First-principles data

Q: What does r2SCAN+rVV10 give for lanthanum iodide (LaI2) [#139]?
A: The spectral reflectance R(λ) at 450 nm is 13 %, the spectral reflectance R(λ) at 550 nm is 13 %, the spectral reflectance R(λ) at 633 nm is 15 % and the spectral reflectance R(λ) at 650 nm is 16 %.

Q: What does r2SCAN give for the Ni-Cu-Au compound NiCu4Au [#12]?
A: The Cu–Cu nearest-neighbor distance is 2.49 Å, the minimum nickel–copper bond distance d_min is 2.54 Å and the minimum copper–gold bond distance d_min is 2.61 Å.

Q: What does r2SCAN give for the Ti-Ag-Bi compound Ti6AgBi2 [#189]?
A: The average Ti Bader charge is 0.97 e, the average Ag Bader charge is -2.28 e and the average Bi Bader charge is -1.76 e.

Q: What does r2SCAN+rVV10 give for beta-V2O5?
A: The average V Bader charge is 2.32 e and the average O Bader charge is -0.93 e.

Q: What does HSE06 give for KLa2OsO6 [P21/c]?
A: The calculated minimum vertical gap between the valence and conduction bands is 2.80 eV.

Task: estimate the r2SCAN result for Co2Ge3 [C2/c].
Answer: average Bader volume per Co atom 12.2 Å^3 and average Bader volume per Ge atom 16.3 Å^3

Q: What does HSE06 give for potassium chromium tin oxide (KCr2SnO8) [#1]?
A: The calculated E_gap is 1.85 eV.

Task: estimate the r2SCAN result for U6Mn [I4/mcm].
Answer: U–U nearest-neighbor distance 2.60 Å and Mn–Mn nearest-neighbor distance 2.67 Å